Simulation summary

Task: estimate the r²SCAN result for Sr₂ScAuO₆ (strontium scandium gold oxide) (Fm-3m).
Answer: theoretical density 6.587 g/cm³, mean nearest-neighbour (NN) spacing 2.151 Å, length of lattice vector a 8.028 Å and average distance from the Sr site to its 12 nearest neighbors 2.839 Å

Task: estimate the r2SCAN-L result for FeSi-type PtAl (+2.4% uniaxial strain parallel to [111]).
Answer: volume 14.8 A^3/atom

Task: estimate the r2SCAN-L result for intermetallic YAuCu (I4mm).
Answer: density of states within about 0.2 eV of the Fermi energy 0.380 states/eV per atom and Fermi-surface average of vF 6.099 10⁵ m/s

Task: estimate the PBEsol result for TiZrSnSe6 (R3) (on the lattice of HfZrSnSe6).
Answer: density of states within about 0.2 eV of the Fermi energy 0.283 states/eV per atom